First-principles data

1. Sn(HPO4)(OH)4(H2O)²⁻ ion in water solution, octahedral, singlet, ligand bound by 1 phosphoryl O, protonated at phosphoryl O; ligand, in any protonation state: phosphate: ωB97M-V/SMD//B3LYP-D4 with no outer waters Wiberg bond order from Sn to the ligand's phosphoryl O 0.44, min. Sn–O(hydroxo) Wiberg bond order (WBO) 0.51, largest Sn–hydroxide Wiberg bond order 0.57, tin–water Wiberg bond order (WBO) 0.29